{"formula": "lithium copper titanium telluride LiCu3TiTe4", "sg": "No. 215", "xc": "PBEsol0", "onset of the high-absorption region (α ≥ 10/μm) [eV]": 2.993, "spectral reflectance at 589 nm [%]": 24.91, "refractive index at 589 nm": 2.993, "absorption index k at 589 nm": 0.000, "refractive index at 193 nm": 1.874, "absorption index k at 193 nm": 1.940}
{"formula": "Ge2Mg2SeS2Te", "sg": "No. 8", "xc": "HSE", "onset of the high-absorption region (α ≥ 10/μm) [eV]": 2.205, "spectral reflectance at 589 nm [%]": 40.05, "refractive index at 589 nm": 4.438, "absorption index k at 589 nm": 0.208, "refractive index at 193 nm": 1.855, "absorption index k at 193 nm": 2.085}